Calculated properties

We ran r2SCAN on Co₂P (#139) (remark: doubtful) and found that its density of states within about 0.4 eV of the Fermi level is 0.544 states/eV per atom. We ran TM on Au₆TaSb (#123) and found that its energy of formation is 0.11 eV per atom. We ran PBEsol on Ta4SnC2Se (P-6m2) (-1.5% uniaxial strain along [1-100]) and found that its volume is 14.8 Å³ per atom. When InSbS3Se (P1) is calculated with HSE06, the volume is 30.5 Å³ per atom. We ran PET-OMat-S (machine-learned potential) on Al₃ZnCo₄ (#123) and found that its bulk modulus is 172 GPa. When CO₂ (#205) is calculated with r2SCAN+D3(BJ), the mean electron mass is 0.70 electron masses. We ran r2SCAN on a two-dimensional (2D) nanosheet of TaSSe (uniaxial strain of +3% parallel to the shortest primitive vector, no Poisson relaxation) (remark: doubtful) and found that its work function is 5.88 eV. When Ga₂IBr (#12) is calculated with vdW-DF-C09 (remark: doubtful), the mean electron mass is 0.12 electron masses.